At the r2SCAN level, an O atom (bonded to 1 In and 3 Zn; 3.09 Å from the defect) at an O vacancy (charge 0; the missing O was bonded to 1 In and 2 Zn; nearest metals Zn at 1.7 Å, In at 1.8 Å, Zn at 2.4 Å, In at 3.5 Å and In at 3.5 Å) in amorphous indium-zinc oxide (2:1 In:Zn) (remark: such values missed their lab check; a learned potential made the glass; includes a lasting rearrangement of the glass) shows a C_Q (e²qQ/h) of ¹⁷O of 1.75 MHz and an EFG tensor asymmetry of 0.70. According to r2SCAN with semicore states, an O atom (bonded to 1 In, 1 Ga and 1 Zn at 1.79 to 2.26 Å) in amorphous In-Ga-Zn-O (In:Ga:Zn = 1:4:1) (defect-free quenched configuration #5) (remark: such values missed their lab check; a learned potential made the glass) has a C_Q (e²qQ/h) of ¹⁷O of 5.50 MHz.